DFT results

Calculations on Ag3Al4 (11-20) (space group R3m, no. 160) (4.4 Å thick film) with GGA-PBE yield a near-Fermi-level density of states (DOS, window half-width ≈ 0.2 eV) of 0.371 states/eV per atom. Calculations on CuSe (110) (space group F-43m, no. 216) (9.6 Å thick film) with r2SCAN meta-GGA yield a near-Fermi-level density of states (DOS, window half-width ≈ 0.2 eV) of 0.752 states/eV per atom. Calculations on a (110) slab of WGeSi (film thickness ~9 Å) with GGA-PBEsol yield a near-Fermi-level density of states (DOS, window half-width ≈ 0.2 eV) of 0.622 states/eV per atom. With DFT-LDA, we obtain for CuGaS2 (space group P3m1) a near-Fermi-level density of states (DOS, window half-width ≈ 0.2 eV) of 0.109 states/eV per atom.